Computed values

Calculations on Ir₂RhPt (space group I4̄m2, #119) with DFT-LDA yield a mean atomic volume of 14.0 Å3/atom.
Calculations on MgZnSi₂P₄ (space group I4̄, #82) with HSE06 hybrid DFT yield a hole effective mass (harmonic mean over directions) of 0.335 m_0.
With HSE06 hybrid DFT, we obtain for Ru4Al3Ge (space group Pmmm) an enthalpy of formation of -0.77 eV atom⁻¹.
Calculations on HgZn2S3 (space group R3m) with PBEsol on HSE06 bands with spin–orbit coupling yield an electron mobility averaged over all directions at 300 K of 384.7 cm²/Vs, a basal-plane electron mobility at 300 K of 354.7 cm²/Vs, a 300 K electron mobility along the crystallographic c-axis of 444.7 cm²/Vs, a directionally averaged hole mobility at 300 K of 15.29 cm²/Vs, a hole mobility in the ab plane at 300 K of 20.84 cm²/Vs and a hole mobility along the c axis at 300 K of 4.200 cm²/Vs.
With r2SCAN meta-GGA, we obtain for Be₂Zn₃Se₄Te (space group R3m, #160) a mean atomic volume of 21.6 Å3/atom.
Calculations on RuPtO₄ (space group Cmmm, #65) with DFT (PBEsol) (remark: doubtful) yield a mean atomic volume of 10.6 Å3/atom.
Calculations on Sr₂BiSbO₆ (space group R3̄, #148) with DFT (PBEsol) yield an ε(0) of 30.0.
Calculations on CoSn₂ (space group I4/mcm, #140) (uniaxial strain ∥ [100]: -1.2%) with r2SCAN meta-GGA yield a minimum optical phonon frequency ω_min at the Γ point (imaginary modes negative) of 99.43 cm^-1.
With r2SCAN meta-GGA, we obtain for Sr₂GaO₃H (space group I4mm, #107) a hole effective mass (harmonic mean over directions) of 1.332 m_0.
With RPA@r2SCAN, we obtain for RuGaGe (space group F4̄3m, #216) an enthalpy of formation of -0.03 eV atom⁻¹.
With MACE-MPA-0 (machine-learned potential), we obtain for Ag₆InSn (space group P6̄m2, #187) (remark: without LO-TO splitting) an ω_max(Γ) of 134 cm^-1.
Calculations on HfFeIrTl (space group F-43m) with DFT (PBEsol) yield a C44 of 103.8 GPa, a Voigt-Reuss-Hill Poisson ratio ν_VRH of 0.324, a longitudinal wave velocity of the polycrystalline aggregate of 4.329 km s⁻¹, a polycrystalline transverse sound velocity of 2.209 km s⁻¹ and a Θ_D (elastic) of 292.0 K.